Computed values

r2SCAN ΔSCF gives a Ga atom (neighbours O at 1.83, 1.84, 1.86 and 1.87 Å; nearest metal Zn at 2.84 Å) in a-InGaZnO (In:Ga:Zn = 2:1:3) (pristine, quenched model 2) (remark: not checked against measurements; a learned potential made the glass) a core-electron binding energy shift ΔCEBE of Ga 2p from the Ga mean in the defect-free film of 0.18 eV.
r2SCAN ΔSCF predicts that the metal atom (of those within 4 Å) whose 1s level changes most at interstitial H (charge +1) in amorphous Ga-Zn-O with Ga:Zn = 1:1 (remark: not checked against measurements; a learned potential made the glass; without the cell's charged background, about 0.2 eV higher per unit of positive charge; some sites include a lasting rearrangement of the glass) has an average Ga 2p binding energy shift for 5 sites occupied by Ga, with respect to the Ga average in the defect-free film of 0.40 eV, a Ga 2p BE shift vs. the defect-free film's Ga mean (lowest of 5 Ga sites) of 0.13 eV and a Ga 2p BE shift vs. the defect-free film's Ga mean (highest of 5 sites occupied by Ga) of 0.73 eV.
r2SCAN ΔSCF predicts that a Ga atom (neighbours O at 1.92, 1.93, 1.95 and 1.97 Å; H at 1.68 Å; nearest metal Zn at 2.96 Å; 1.68 Å from the defect) at an O vacancy holding one H (charge +1; as H on metal; the missing O was bonded to 1 Ga and 3 Zn; nearest metals Ga at 1.8 Å, Zn at 1.9 Å, Zn at 2.4 Å, Zn at 3.0 Å and Zn at 3.2 Å) in amorphous Ga-Zn-O with Ga:Zn = 1:2 (remark: not checked against measurements; a learned potential made the glass; without the cell's charged background, about 0.2 eV higher per unit of positive charge) has a core-electron binding energy shift ΔCEBE of Ga 2p from the Ga mean in the defect-free film of -0.02 eV.
HSE06 ΔSCF on r2SCAN geometries predicts that a Ga atom (neighbours O at 1.83, 1.87 and 1.90 Å; H at 1.55 Å; nearest metal Ga at 3.16 Å; 1.55 Å from the defect) at an O vacancy holding two H (charge 0; as two H on metals; the missing O was bonded to 1 In, 2 Ga and 1 Zn; nearest metals Ga at 1.8 Å, Ga at 2.1 Å, In at 2.1 Å, Zn at 2.6 Å and Zn at 3.6 Å) in a-InGaZnO (In:Ga:Zn = 1:2:1) (remark: not checked against measurements; a learned potential made the glass) has a core-electron binding energy shift ΔCEBE of Ga 2p from the Ga mean in the defect-free film of -0.44 eV.
HSE06 ΔSCF on r2SCAN geometries gives N on O's site next to N on O's site in β-Ga2O3 (space group C2/m) (charge 0, on the O site with 3 Ga at 1.84 to 1.94 Å, atom: Ga with 3 O at 1.84 to 1.87 Å and 1 N at 1.94 Å, 1.9 Å from the defect) (remark: such values missed their lab check, which had only other elements) a Ga 2p XPS chemical shift vs. the equivalent site in the defect-free crystal of -0.08 eV and a ΔEB(Ga 2p) relative to the perfect-crystal Ga site average of -0.03 eV.
r2SCAN ΔSCF gives a Ga atom (neighbours O at 1.92, 1.97, 2.00, 2.02 and 2.06 Å; H at 1.72 Å; nearest metal Ga at 2.96 Å; 1.72 Å from the defect) at interstitial H (charge -1; as H on metal; nearest metals Ga at 1.7 Å, Zn at 1.8 Å, Ga at 2.5 Å, In at 2.9 Å and In at 3.2 Å) in amorphous InGaZnO4 quenched at 3 K/ps (remark: not checked against measurements; a learned potential made the glass; usually not the lowest form at this charge; without the cell's charged background, about 0.2 eV higher per unit of positive charge) a core-electron binding energy shift ΔCEBE of Ga 2p from the Ga mean in the defect-free film of -0.42 eV.
LAK ΔSCF on r2SCAN geometries gives a Ga atom (with a share of the trapped electrons; neighbours O at 1.92, 1.93, 2.00 and 2.15 Å; nearest metal Ga at 2.44 Å; 1.85 Å from the defect) at an O vacancy (charge 0; the missing O was bonded to 3 Ga; nearest metals Ga at 1.5 Å, Ga at 1.8 Å, Ga at 2.1 Å, Ga at 3.2 Å and Ga at 3.5 Å) in amorphous In-Ga-O with In:Ga = 1:5 (remark: not checked against measurements; a learned potential made the glass) a core-electron binding energy shift ΔCEBE of Ga 2p from the Ga mean in the defect-free film of -0.65 eV.
HSE06 ΔSCF on r2SCAN geometries gives a Ga atom (neighbours O at 1.79, 1.84, 1.85 and 1.87 Å; nearest metal Zn at 2.63 Å) in a-InGaZnO (In:Ga:Zn = 1:1:2) (pristine, quenched model 6) (remark: not checked against measurements; a learned potential made the glass) a core-electron binding energy shift ΔCEBE of Ga 2p from the Ga mean in the defect-free film of -0.43 eV.